r²SCAN+rVV10 gives an SnS-type monolayer of GeS (at +4% biaxial strain, uniform polarization reversal at fixed lattice, s is the path length over all atoms) (remark: not checked against measurements) an E(s = 0.26 Å) − E(s = 0) of 109.6 meV per 4-atom cell, an E(s = 0.57 Å) − E(s = 0) of 453.8 meV per 4-atom cell, an E(s = 0.86 Å) − E(s = 0) of 671.7 meV per 4-atom cell, an E(s = 1.32 Å) − E(s = 0) of 350.7 meV per 4-atom cell and an E(s = 1.71 Å) − E(s = 0) of 227.6 meV per 4-atom cell.